Relaxed structures from a DFT study of interstitial H near the interface of amorphous Al2O3 on monolayer WSe2

They can include metastable forms and reference structures, such as a clean host or a free molecule. Learned potentials proposed many of the starting structures, and made any amorphous part.

A periodic cell (Al64H9O100Se32W16, charge +1), relaxed in r2SCAN+rVV10:
221
Lattice="13.1978 0 0 0 11.4296 0 0 0 19.3007" pbc="T T T"
Se 3.985 6.6 1.544
Se 5.639 9.489 1.538
Se 0.697 0.903 1.618
Se 3.985 0.916 1.568
Se 7.3 0.924 1.577
Se 10.592 0.919 1.625
Se 2.326 3.756 1.583
Se 5.641 3.754 1.581
Se 8.934 3.779 1.627
Se 0.669 6.622 1.598
Se 7.302 6.609 1.564
Se 10.585 6.652 1.639
Se 2.325 9.484 1.556
Se 8.947 9.492 1.573
Se 12.229 9.499 1.591
Se 12.222 3.798 1.658
W 3.982 2.815 3.249
W 2.345 5.662 3.236
W 5.639 5.67 3.229
W 0.688 8.538 3.243
W 3.988 8.516 3.195
W 7.279 8.525 3.211
W 2.355 11.38 3.244
W 5.638 11.39 3.225
W 0.699 2.82 3.281
W 7.285 2.814 3.267
W 10.576 2.823 3.296
W 8.93 5.682 3.278
W 12.231 5.691 3.298
W 10.586 8.552 3.271
W 8.926 11.386 3.258
W 12.245 11.387 3.278
Se 0.715 0.906 4.921
Se 4 0.905 4.91
Se 7.27 0.901 4.921
Se 10.573 0.9 4.94
Se 2.35 3.775 4.934
Se 5.627 3.776 4.917
Se 0.712 6.632 4.911
Se 3.993 6.625 4.883
Se 7.265 6.643 4.907
Se 10.575 6.653 4.949
Se 2.368 9.459 4.882
Se 5.615 9.471 4.864
Se 8.899 9.47 4.896
Se 12.249 9.486 4.935
Se 8.917 3.774 4.954
Se 12.241 3.773 4.96
H 1.413 7.568 7.035
H 1.713 11.15 7.099
H 9.565 6.268 7.43
O 12.358 0.591 7.682
H 7.453 8.565 7.665
O 6.964 9.4 7.766
O 9.711 10.282 7.758
O 1.485 10.547 7.819
O 1.396 2.258 7.911
O 9.467 5.457 7.936
Al 10.636 0.42 8.031
O 1.331 7.627 8.001
O 6.866 6.126 8.116
O 4.217 7.525 8.102
O 9.104 1.138 8.223
O 11.639 3.22 8.339
O 7.054 3.402 8.298
O 12.145 8.971 8.341
O 6.638 0.507 8.358
O 4.276 1.944 8.391
Al 12.968 2.175 8.45
O 12.054 5.992 8.351
Al 8.039 10.904 8.365
O 4.369 4.749 8.511
Al 5.321 8.956 8.464
O 4.234 10.33 8.601
Al 13.008 10.565 8.591
Al 5.358 3.313 8.668
Al 12.871 7.391 8.727
Al 10.921 4.736 8.818
Al 7.946 4.963 8.784
Al 5.356 6.312 8.849
Al 5.058 0.438 8.992
Al 2.733 7.341 9.044
Al 10.576 9.446 9.032
Al 2.604 2.028 9.066
Al 8.223 2.326 9.084
Al 2.45 10.303 9.351
O 9.299 3.697 9.504
O 11.355 11.024 9.645
O 5.95 8.039 9.794
O 2.313 5.865 9.889
O 9.787 8.202 9.883
O 2.691 0.498 10.016
O 0.723 10.091 10.04
O 8.345 10.468 10.109
O 13.141 1.724 10.231
Al 3.598 4.613 10.185
O 2.889 8.704 10.196
O 2.462 3.188 10.436
O 5.261 3.395 10.504
O 0.103 7.424 10.485
O 7.6 5.014 10.645
O 4.929 5.93 10.623
O 5.083 0.643 10.743
O 7.736 1.752 10.655
O 10.642 5.483 10.66
Al 11.933 0.697 11.143
Al 0.984 5.964 11.125
Al 8.521 8.918 11.08
Al 9.228 4.4 11.207
O 0.037 4.436 11.264
Al 10.692 7.225 11.298
Al 8.538 0.275 11.442
Al 13.174 9.193 11.389
Al 0.882 2.785 11.485
Al 6.03 4.736 11.533
Al 5.733 7.632 11.454
Al 6.159 1.789 11.555
Al 3.491 0.638 11.656
O 10.218 0.882 11.666
O 11.455 8.818 11.751
O 9.06 7.412 11.96
Al 2.994 8.743 11.972
O 6.905 8.859 12.023
O 10.418 3.435 12.138
Al 11.698 4.692 12.177
O 12.608 10.806 12.267
O 3.597 10.402 12.421
O 1.945 6.182 12.521
O 9.056 10.031 12.491
O 7.067 0.43 12.584
O 1.84 0.997 12.559
O 6.545 3.286 12.635
O 6.405 6.325 12.625
O 4.332 7.777 12.564
O 1.326 8.879 12.567
O 12.503 1.808 12.652
O 11.651 6.441 12.694
O 4.263 1.888 12.828
O 4.433 4.759 13.021
O 1.755 3.437 13.075
O 8.726 5.067 13.127
Al 8.078 6.696 13.143
Al 10.825 9.967 13.085
Al 10.568 1.896 13.22
Al 0.287 0.495 13.483
Al 7.475 9.626 13.532
Al 2.563 5.078 13.719
Al 4.887 6.435 13.68
O 8.707 2.198 13.76
Al 7.888 3.736 13.841
O 12.17 4.215 13.831
Al 2.703 1.976 13.896
Al 5.16 3.197 13.924
O 10.721 0.028 14.068
Al 3.953 10.479 14.146
Al 7.52 0.975 14.215
Al 11.819 7.054 14.322
Al 1.187 9 14.303
Al 0.45 3.536 14.377
O 8.005 7.977 14.386
O 10.977 8.679 14.436
O 5.502 9.768 14.522
O 0.471 10.556 14.743
O 3.484 6.23 14.827
O 7.826 10.793 14.798
O 3.319 0.524 14.924
O 0.874 1.85 14.863
O 6.532 4.327 14.853
O 2.864 9.251 14.934
O 6.123 1.804 14.954
O 10.954 2.261 15.009
O 3.627 3.254 14.968
O 1.344 4.906 15.039
O 0.226 7.68 14.987
Al 11.199 4 15.336
O 5.775 7.041 15.269
O 11.147 5.889 15.497
Al 10.497 0.59 15.739
Al 5.672 8.728 15.89
O 9.46 4.128 16.02
Al 8.013 7.635 16.143
Al 10.627 9.019 16.179
O 8.779 1.173 16.287
O 12.792 3.599 16.285
Al 4.395 6.459 16.259
O 12.124 0.46 16.543
Al 0.097 1.823 16.625
Al 6.687 4.688 16.555
O 9.743 10.434 16.581
Al 0.171 10.598 16.573
Al 7.968 10.81 16.573
Al 3.121 0.747 16.679
Al 6.076 1.699 16.747
Al 3.665 3.599 16.727
Al 0.877 4.838 16.732
Al 9.799 5.824 16.747
O 9.672 7.65 16.707
Al 3.041 9.241 16.732
O 7.851 5.989 16.787
Al 0.213 7.847 16.808
O 7.156 9.031 16.757
O 12.201 9.141 16.934
Al 8.916 2.743 17.019
O 4.905 4.931 16.986
O 4.298 8.071 16.986
O 1.414 0.568 17.078
O 1.381 9.188 17.125
O 4.324 1.999 17.188
O 6.471 0.1 17.264
O 7.131 3.108 17.272
O 3.945 10.686 17.258
O 2.128 3.84 17.419
H 4.95 10.867 17.416
O 0.447 6.318 17.49
O 10.54 5.281 18.227
O 10.152 2.665 18.25
O 12.688 2.094 18.397
H 11.672 2.22 18.374
H 10.378 3.607 18.456
H 11.317 5.753 18.538
H 13.038 2.829 18.922

A periodic cell (Al64H9O100Se32W16, charge +1), relaxed in r2SCAN+rVV10:
221
Lattice="13.1978 0 0 0 11.4296 0 0 0 19.3007" pbc="T T T"
Se 4.079 6.572 1.536
Se 2.417 9.459 1.546
Se 5.733 9.463 1.53
Se 0.79 0.875 1.612
Se 4.076 0.889 1.562
Se 7.394 0.9 1.575
Se 10.685 0.894 1.61
Se 2.42 3.73 1.576
Se 5.734 3.728 1.574
Se 9.027 3.752 1.614
Se 12.314 3.773 1.647
Se 0.765 6.595 1.592
Se 7.397 6.581 1.553
Se 10.683 6.621 1.625
Se 9.043 9.463 1.561
Se 12.324 9.472 1.582
W 4.076 2.788 3.241
W 2.441 5.636 3.23
W 5.734 5.645 3.221
W 0.783 8.513 3.235
W 4.079 8.489 3.185
W 7.375 8.497 3.2
W 2.447 11.352 3.238
W 5.731 11.364 3.219
W 9.021 11.357 3.246
W 0.791 2.793 3.272
W 7.379 2.79 3.26
W 10.668 2.796 3.284
W 9.026 5.654 3.266
W 12.324 5.664 3.29
W 10.68 8.521 3.259
W 12.335 11.36 3.268
Se 0.804 0.879 4.913
Se 4.093 0.879 4.904
Se 7.366 0.873 4.912
Se 10.661 0.874 4.927
Se 2.443 3.747 4.926
Se 9.012 3.748 4.945
Se 5.72 3.751 4.91
Se 0.807 6.606 4.901
Se 4.09 6.6 4.875
Se 7.362 6.616 4.898
Se 10.668 6.624 4.941
Se 2.463 9.432 4.877
Se 5.71 9.443 4.851
Se 8.994 9.441 4.887
Se 12.34 9.459 4.925
Se 12.333 3.745 4.951
H 1.375 7.477 7.028
H 1.701 11.13 7.076
H 9.539 6.256 7.44
O 12.344 0.594 7.679
H 7.442 8.548 7.706
O 6.952 9.387 7.777
O 9.694 10.298 7.758
O 1.469 10.531 7.797
O 1.38 2.269 7.912
O 9.442 5.439 7.936
O 1.301 7.599 7.99
Al 10.621 0.434 8.051
O 6.85 6.123 8.125
O 4.196 7.512 8.091
O 9.086 1.15 8.235
O 6.615 0.498 8.336
O 11.612 3.209 8.344
O 7.041 3.401 8.321
O 12.025 5.984 8.337
O 12.116 8.967 8.34
O 4.264 1.947 8.396
Al 8.021 10.907 8.367
Al 12.953 2.178 8.455
O 4.36 4.747 8.532
Al 5.3 8.948 8.457
O 4.215 10.323 8.588
Al 12.991 10.559 8.57
Al 5.348 3.309 8.693
Al 12.841 7.383 8.724
Al 10.897 4.729 8.824
Al 7.926 4.963 8.804
Al 5.343 6.315 8.864
Al 5.041 0.431 8.985
Al 2.71 7.328 9.029
Al 10.549 9.455 9.035
Al 2.59 2.029 9.065
Al 8.21 2.328 9.114
Al 2.432 10.294 9.336
O 9.28 3.698 9.533
O 11.337 11.033 9.643
O 5.912 8.024 9.79
O 2.305 5.866 9.909
O 9.75 8.209 9.875
O 2.676 0.49 10.001
O 0.706 10.086 10.015
O 8.326 10.478 10.109
O 13.126 1.736 10.236
Al 3.588 4.612 10.203
O 2.865 8.688 10.178
O 2.456 3.185 10.438
O 5.252 3.393 10.53
O 0.072 7.416 10.479
O 4.923 5.927 10.646
O 5.068 0.631 10.734
O 7.7 1.747 10.674
O 7.583 5.028 10.668
O 10.624 5.488 10.654
Al 11.916 0.708 11.14
Al 0.974 5.976 11.142
Al 8.492 8.941 11.102
Al 9.213 4.415 11.23
O 0.039 4.44 11.277
Al 10.668 7.236 11.278
Al 13.139 9.207 11.363
Al 8.511 0.27 11.459
Al 0.889 2.781 11.496
Al 5.708 7.626 11.454
Al 3.48 0.619 11.644
Al 6.111 1.796 11.577
Al 6.018 4.737 11.566
O 10.2 0.897 11.668
O 11.421 8.839 11.73
O 9.047 7.431 11.96
Al 2.958 8.707 11.957
O 6.863 8.872 12.007
O 10.412 3.454 12.162
Al 11.699 4.698 12.182
O 12.607 10.821 12.238
O 3.563 10.372 12.392
O 1.832 1.018 12.527
O 1.94 6.204 12.543
O 1.281 8.861 12.524
O 9.01 10.06 12.499
O 7.024 0.428 12.597
O 4.314 7.775 12.575
O 12.498 1.82 12.667
O 6.549 3.295 12.669
O 6.394 6.341 12.665
O 11.629 6.448 12.67
O 4.285 1.896 12.804
O 4.435 4.774 13.041
O 1.769 3.45 13.08
O 8.713 5.09 13.141
Al 8.074 6.725 13.149
Al 10.768 9.969 13.076
Al 10.559 1.904 13.223
Al 0.284 0.486 13.464
Al 7.304 9.614 13.582
Al 2.588 5.095 13.727
Al 4.909 6.479 13.727
O 8.699 2.201 13.765
O 12.187 4.259 13.849
Al 2.709 1.962 13.884
Al 5.156 3.213 13.928
Al 7.907 3.758 13.894
O 10.732 0.036 14.065
Al 3.926 10.391 14.119
Al 7.521 0.974 14.199
Al 11.772 7.043 14.299
Al 1.129 8.951 14.254
Al 0.461 3.539 14.385
O 7.932 8.004 14.365
O 10.93 8.662 14.395
O 5.503 9.723 14.502
O 0.45 10.522 14.709
O 3.323 0.476 14.828
O 7.795 10.801 14.819
O 0.913 1.844 14.853
O 6.507 4.322 14.887
O 3.554 6.214 14.864
O 2.809 9.134 14.861
O 6.143 1.767 15.001
O 10.941 2.283 15.009
O 3.648 3.197 14.983
O 0.18 7.634 14.955
O 1.395 4.889 15.066
Al 11.197 4.023 15.345
O 11.098 5.919 15.511
O 5.808 7.187 15.47
Al 10.566 0.61 15.738
O 9.388 4.15 15.941
Al 7.704 7.628 16.106
Al 10.547 8.954 16.131
Al 5.442 9.038 16.159
O 8.812 1.162 16.297
O 12.8 3.577 16.269
Al 4.425 6.438 16.332
O 12.196 0.478 16.539
Al 0.156 10.547 16.538
Al 8.101 10.8 16.549
Al 3.253 0.525 16.598
Al 0.243 1.798 16.631
Al 6.649 4.657 16.598
O 9.454 7.679 16.607
O 9.825 10.448 16.569
Al 3.636 3.491 16.741
Al 0.883 4.791 16.742
Al 9.671 5.879 16.698
Al 2.93 9.114 16.671
Al 6.098 1.747 16.762
O 7.757 5.977 16.843
Al 0.137 7.782 16.777
O 7.081 9.167 16.819
O 12.126 9.071 16.889
O 4.128 10.405 16.857
O 1.523 0.462 17.03
Al 8.954 2.755 16.984
O 4.865 4.849 17.014
O 4.125 7.949 17.13
O 1.29 9.134 17.101
O 4.351 1.874 17.185
O 7.158 3.097 17.301
O 2.073 3.688 17.409
O 6.734 0.241 17.482
O 0.424 6.269 17.486
H 6.134 11.126 18.01
O 10.24 2.706 18.165
O 10.435 5.343 18.18
O 12.816 2.082 18.392
H 11.814 2.242 18.352
H 10.425 3.656 18.382
H 11.268 5.764 18.414
H 13.194 2.798 18.923

A periodic cell (Al64H9O100Se32W16, charge +1), relaxed in r2SCAN+rVV10:
221
Lattice="13.1978 0 0 0 11.4296 0 0 0 19.3007" pbc="T T T"
Se 3.906 0.893 1.549
Se 7.223 0.896 1.548
Se 3.909 6.58 1.526
Se 7.228 6.591 1.542
Se 2.253 9.461 1.539
Se 5.566 9.464 1.519
Se 8.88 9.467 1.548
Se 0.628 0.877 1.603
Se 10.528 0.904 1.591
Se 2.252 3.741 1.565
Se 5.563 3.741 1.555
Se 8.867 3.764 1.593
Se 12.149 3.784 1.639
Se 0.597 6.602 1.58
Se 10.517 6.628 1.61
Se 12.16 9.476 1.571
W 3.911 2.794 3.226
W 7.212 2.8 3.231
W 2.272 5.646 3.221
W 5.565 5.653 3.21
W 0.616 8.515 3.226
W 3.917 8.492 3.178
W 7.21 8.507 3.191
W 10.515 8.528 3.248
W 2.283 11.357 3.23
W 5.562 11.367 3.204
W 8.862 11.365 3.226
W 0.624 2.798 3.261
W 10.503 2.803 3.268
W 8.86 5.664 3.252
W 12.157 5.674 3.28
W 12.172 11.367 3.255
Se 5.549 9.451 4.848
Se 0.641 0.884 4.903
Se 3.93 0.887 4.892
Se 7.203 0.885 4.884
Se 10.503 0.882 4.913
Se 2.279 3.754 4.913
Se 5.56 3.754 4.892
Se 8.842 3.754 4.924
Se 12.165 3.752 4.939
Se 0.637 6.611 4.899
Se 3.922 6.604 4.869
Se 7.195 6.623 4.886
Se 10.5 6.633 4.929
Se 2.296 9.435 4.867
Se 8.832 9.456 4.874
Se 12.175 9.466 4.914
H 1.429 7.662 7.025
H 1.744 11.147 7.116
H 9.565 6.236 7.436
O 12.366 0.589 7.681
H 7.466 8.517 7.716
O 6.982 9.358 7.787
O 9.726 10.279 7.76
O 1.504 10.531 7.82
O 1.416 2.235 7.913
O 9.472 5.424 7.941
O 1.34 7.621 7.989
Al 10.647 0.415 8.052
O 6.883 6.119 8.142
O 4.235 7.497 8.102
O 9.114 1.135 8.239
O 6.641 0.463 8.341
O 7.079 3.388 8.325
O 12.049 5.992 8.347
O 12.152 8.97 8.344
O 4.301 1.928 8.405
O 11.656 3.215 8.355
Al 8.052 10.884 8.369
Al 12.987 2.17 8.455
O 4.403 4.728 8.54
Al 5.333 8.928 8.479
O 4.241 10.298 8.612
Al 13.023 10.561 8.585
Al 5.386 3.29 8.704
Al 12.878 7.386 8.717
Al 10.93 4.729 8.831
Al 7.956 4.955 8.815
Al 5.377 6.302 8.89
Al 5.069 0.408 8.994
Al 2.744 7.319 9.028
Al 10.583 9.443 9.047
Al 2.626 2.01 9.071
Al 8.255 2.325 9.118
Al 2.464 10.274 9.368
O 9.318 3.692 9.546
O 11.367 11.029 9.65
O 5.939 8.006 9.818
O 2.315 5.844 9.867
O 9.776 8.192 9.877
O 2.711 0.477 10.016
O 0.736 10.086 10.034
O 8.384 10.468 10.113
O 13.165 1.729 10.238
Al 3.607 4.611 10.194
O 2.89 8.656 10.206
O 2.489 3.178 10.434
O 5.304 3.366 10.542
O 0.115 7.418 10.472
O 5.104 0.611 10.742
O 7.737 1.735 10.672
O 7.608 5.016 10.677
O 10.652 5.484 10.666
O 4.929 5.907 10.66
Al 11.957 0.707 11.144
Al 1.007 5.972 11.121
Al 8.54 8.936 11.111
Al 9.237 4.417 11.242
O 0.072 4.44 11.27
Al 10.708 7.237 11.281
Al 8.561 0.27 11.445
Al 13.181 9.195 11.376
Al 0.925 2.785 11.496
Al 5.75 7.639 11.493
Al 6.135 1.808 11.552
Al 6.038 4.736 11.592
Al 3.517 0.594 11.657
O 10.241 0.903 11.672
O 11.454 8.848 11.704
O 9.099 7.443 11.99
Al 2.981 8.632 11.993
O 6.911 8.899 12.011
O 10.431 3.455 12.182
Al 11.729 4.701 12.173
O 12.629 10.816 12.258
O 3.586 10.338 12.388
O 1.873 1.002 12.547
O 2.022 6.226 12.49
O 9.066 10.069 12.519
O 7.07 0.383 12.578
O 4.386 7.785 12.638
O 1.305 8.854 12.556
O 12.546 1.827 12.668
O 6.605 3.27 12.677
O 6.446 6.344 12.66
O 11.699 6.458 12.652
O 4.32 1.876 12.81
O 4.511 4.766 13.047
O 1.81 3.458 13.067
Al 10.851 9.99 13.073
Al 10.602 1.901 13.232
O 8.747 5.106 13.164
Al 8.11 6.746 13.172
Al 0.325 0.491 13.48
Al 7.409 9.666 13.559
Al 2.638 5.124 13.713
O 8.73 2.185 13.817
O 12.225 4.273 13.835
Al 5.005 6.475 13.81
Al 2.743 1.956 13.896
Al 5.189 3.215 13.916
Al 7.968 3.764 13.928
O 10.8 0.065 14.068
Al 7.511 0.989 14.147
Al 3.931 10.37 14.108
Al 11.847 7.043 14.286
Al 1.187 8.963 14.293
Al 0.498 3.548 14.372
O 7.909 8.052 14.362
O 11.017 8.669 14.372
O 5.566 9.927 14.58
O 0.51 10.543 14.722
O 3.349 0.451 14.865
O 0.971 1.865 14.865
O 6.55 4.257 14.903
O 3.578 6.207 14.851
O 2.887 9.103 14.86
O 7.857 10.863 14.858
O 6.144 1.726 14.985
O 10.976 2.309 15.005
O 3.684 3.18 14.975
O 1.429 4.904 15.046
O 0.245 7.628 14.965
Al 11.225 4.053 15.331
O 11.117 5.942 15.482
O 5.875 6.963 15.472
Al 10.693 0.648 15.749
O 9.409 4.169 15.921
Al 7.605 7.642 16.096
Al 10.632 8.911 16.113
O 12.809 3.612 16.246
Al 5.766 10.056 16.315
Al 4.42 6.444 16.358
O 8.951 1.156 16.476
O 9.437 7.713 16.538
O 10.01 10.454 16.522
Al 8.341 10.849 16.542
Al 3.242 0.529 16.632
O 12.291 0.534 16.559
Al 6.639 4.721 16.588
Al 0.233 10.578 16.556
Al 0.34 1.872 16.677
Al 6.077 1.856 16.717
Al 3.62 3.493 16.724
Al 0.893 4.808 16.716
Al 9.68 5.929 16.676
Al 3.055 8.978 16.674
Al 0.234 7.802 16.79
O 7.795 5.991 16.892
O 12.197 9.06 16.903
O 7.222 9.262 16.851
Al 9.002 2.809 17.024
O 4.855 4.802 17.011
O 1.38 9.175 17.037
O 4.131 10.403 16.958
O 1.552 0.496 17.088
O 4.353 1.883 17.19
O 6.575 0.174 17.271
O 7.182 3.119 17.296
O 2.013 3.582 17.338
O 3.83 7.654 17.372
O 0.426 6.264 17.489
O 10.512 5.45 18.148
H 6.472 0.028 18.234
O 10.281 2.845 18.208
H 11.407 5.797 18.249
O 12.845 2.183 18.407
H 11.846 2.365 18.359
H 10.466 3.805 18.386
H 0.038 2.889 18.942

A periodic cell (Al64H9O100Se32W16, net moment 1 μB), relaxed in r2SCAN+rVV10:
221
Lattice="13.1978 0 0 0 11.4296 0 0 0 19.3007" pbc="T T T"
Se 4.013 0.845 1.544
Se 4.013 6.52 1.539
Se 7.334 6.533 1.533
Se 0.727 6.555 1.543
Se 2.343 9.406 1.55
Se 5.666 9.408 1.53
Se 0.718 0.824 1.614
Se 7.322 0.835 1.572
Se 10.629 0.828 1.585
Se 2.343 3.683 1.574
Se 5.66 3.679 1.563
Se 8.955 3.693 1.614
Se 8.977 9.411 1.568
Se 12.259 9.418 1.59
Se 12.222 3.74 1.679
Se 10.622 6.558 1.669
W 4.002 2.735 3.233
W 7.3 2.737 3.249
W 2.355 5.597 3.227
W 5.688 5.601 3.215
W 0.714 8.425 3.237
W 4.012 8.438 3.183
W 7.304 8.43 3.2
W 2.397 11.316 3.23
W 5.648 11.31 3.214
W 8.979 11.316 3.247
W 0.721 2.742 3.27
W 10.562 2.692 3.287
W 8.919 5.59 3.27
W 12.34 5.672 3.296
W 10.612 8.476 3.266
W 12.26 11.308 3.272
Se 5.641 9.39 4.848
Se 0.743 0.829 4.905
Se 4.03 0.837 4.907
Se 7.293 0.818 4.899
Se 2.372 3.699 4.917
Se 5.647 3.698 4.903
Se 8.928 3.687 4.941
Se 12.248 3.706 4.928
Se 4.026 6.545 4.866
Se 7.292 6.568 4.914
Se 10.6 6.561 4.929
Se 2.392 9.384 4.867
Se 8.923 9.39 4.885
Se 12.278 9.404 4.926
Se 10.601 0.806 4.96
Se 0.781 6.569 4.956
H 1.407 7.485 7.024
H 1.747 11.07 7.042
H 9.554 6.232 7.379
H 7.467 8.602 7.632
O 12.377 0.607 7.67
O 9.711 10.3 7.746
O 6.968 9.426 7.769
O 1.502 10.54 7.81
O 1.405 2.286 7.914
O 9.461 5.444 7.922
Al 10.643 0.44 7.981
O 1.327 7.618 7.988
O 6.865 6.126 8.122
O 4.22 7.527 8.1
O 9.113 1.155 8.224
O 11.639 3.226 8.345
O 7.055 3.407 8.307
O 12.046 6.002 8.346
O 12.142 8.985 8.339
O 6.65 0.538 8.368
O 4.282 1.952 8.399
Al 12.976 2.192 8.443
Al 8.047 10.928 8.358
O 4.374 4.755 8.52
Al 5.329 8.956 8.456
O 4.248 10.333 8.604
Al 13.018 10.577 8.566
Al 5.362 3.319 8.677
Al 12.867 7.401 8.713
Al 10.917 4.743 8.808
Al 7.946 4.964 8.786
Al 5.36 6.321 8.859
Al 5.067 0.445 8.994
Al 2.731 7.344 9.031
Al 10.574 9.475 9.028
Al 2.609 2.033 9.066
Al 8.217 2.325 9.093
Al 2.459 10.304 9.347
O 9.296 3.699 9.512
O 11.36 11.05 9.627
O 5.951 8.036 9.79
O 2.317 5.875 9.892
O 9.768 8.231 9.867
O 2.7 0.5 10.012
O 0.728 10.107 10.018
O 8.346 10.497 10.104
O 13.151 1.75 10.228
Al 3.603 4.624 10.188
O 2.888 8.697 10.193
O 2.474 3.198 10.434
O 5.271 3.406 10.52
O 0.098 7.438 10.472
O 10.632 5.499 10.643
O 4.928 5.937 10.635
O 5.09 0.646 10.743
O 7.729 1.768 10.673
O 7.603 5.027 10.651
Al 11.935 0.721 11.12
Al 0.992 5.993 11.127
Al 8.504 8.959 11.088
Al 9.228 4.413 11.205
O 0.052 4.462 11.265
Al 10.676 7.254 11.262
Al 13.158 9.221 11.356
Al 8.534 0.289 11.45
Al 0.902 2.804 11.487
Al 5.728 7.649 11.455
Al 6.138 1.816 11.567
Al 6.039 4.754 11.553
Al 3.502 0.63 11.656
O 10.223 0.908 11.659
O 11.439 8.855 11.717
O 9.052 7.447 11.942
Al 2.979 8.706 11.977
O 6.872 8.91 12.01
O 10.424 3.467 12.152
Al 11.708 4.72 12.167
O 12.616 10.837 12.237
O 3.593 10.382 12.405
O 1.852 1.024 12.538
O 1.966 6.235 12.52
O 1.296 8.888 12.526
O 9.033 10.075 12.495
O 7.048 0.435 12.589
O 6.424 6.352 12.62
O 4.351 7.794 12.59
O 12.518 1.841 12.652
O 6.569 3.305 12.657
O 11.637 6.47 12.655
O 4.297 1.911 12.809
O 1.786 3.472 13.065
O 4.465 4.798 13.059
O 8.729 5.106 13.143
Al 8.089 6.738 13.137
Al 10.801 9.995 13.065
Al 10.581 1.917 13.212
Al 0.297 0.513 13.465
Al 7.37 9.631 13.575
Al 2.614 5.141 13.723
Al 4.969 6.491 13.748
O 8.716 2.203 13.756
O 12.204 4.286 13.83
Al 2.72 1.986 13.888
Al 5.176 3.226 13.923
Al 7.939 3.766 13.895
O 10.752 0.061 14.059
Al 3.931 10.416 14.135
Al 7.531 0.985 14.19
Al 11.783 7.064 14.286
O 7.955 8.037 14.338
Al 1.126 8.986 14.253
Al 0.477 3.566 14.37
O 10.949 8.687 14.382
O 5.492 9.784 14.632
O 0.449 10.555 14.712
O 7.82 10.819 14.822
O 3.325 0.502 14.853
O 0.926 1.875 14.85
O 6.532 4.257 14.889
O 3.545 6.285 14.853
O 0.188 7.659 14.943
O 2.802 9.173 14.855
O 6.143 1.731 15
O 10.966 2.311 14.985
O 3.667 3.219 14.977
O 1.416 4.908 15.049
Al 11.21 4.051 15.328
O 5.916 6.958 15.35
O 11.101 5.943 15.491
Al 10.598 0.646 15.731
O 9.399 4.164 15.91
Al 7.651 7.621 16.061
Al 10.559 8.958 16.122
O 8.85 1.184 16.302
O 12.802 3.62 16.25
Al 4.492 6.502 16.279
Al 5.462 9.416 16.377
O 12.213 0.523 16.541
Al 0.168 10.587 16.545
Al 8.161 10.831 16.544
Al 3.225 0.599 16.624
Al 0.262 1.856 16.649
Al 6.636 4.695 16.578
O 9.438 7.697 16.567
Al 2.952 9.126 16.647
O 9.87 10.47 16.56
Al 3.636 3.537 16.73
Al 0.9 4.813 16.727
Al 9.658 5.902 16.674
Al 6.09 1.781 16.753
O 7.767 5.987 16.847
Al 0.165 7.807 16.771
O 7.131 9.181 16.834
O 12.143 9.086 16.882
O 1.508 0.505 17.046
Al 8.956 2.789 16.983
O 4.85 4.895 17.003
O 4.282 8.06 17.04
O 4.064 10.489 16.951
O 1.315 9.165 17.088
O 4.354 1.927 17.189
O 7.156 3.122 17.291
O 6.7 0.229 17.43
O 2.047 3.639 17.362
O 0.568 6.319 17.459
O 10.394 5.318 18.134
O 10.243 2.72 18.155
H 6.546 0.045 18.372
O 12.809 2.136 18.393
H 11.804 2.275 18.351
H 10.415 3.669 18.392
H 10.668 5.921 18.833
H 13.161 2.835 18.965
